Simulation summary

Within GGA-PBEsol, tetragonal AgCuAl6 (P4/mmm) is found to have a phonon-limited resistivity at 300 K of 6.7 μΩ cm. Within r²SCAN, cubic PdCu2Al (F-43m) is found to have a formation energy of -0.39 eV per atom.